Within PBEsol, a substitutional O impurity at the F site (site 5 of 5) in NaCoZr2F11 [C2/m] (9.09% O doping) is found to have a total spin moment per cell of 4 μB and a maximum local spin moment of 3.069 μB. Within r²SCAN, a neutral missing N atom (site 7 of 8) in Al3B5N8 [Cm] (simulation box of 32 atoms) (remark: doubtful) is found to have a total spin moment per cell of 0.220 μB and a maximum local spin moment of 0.060 μB. Within PBEsol, a substitutional Si impurity at the P site (next to 1 Al and 3 In) in InAlPAs [R3m] (sublattice concentration 1/8) (remark: doubtful) is found to have a total spin moment per cell of 0.414 μB and a maximum local spin moment of 0.041 μB. Pb substituting for In in InSb [P3m1] (1 in 18) was studied in PBE (remark: doubtful), where its total spin moment per cell equals 0.237 μB and its maximum local spin moment equals 0.050 μB.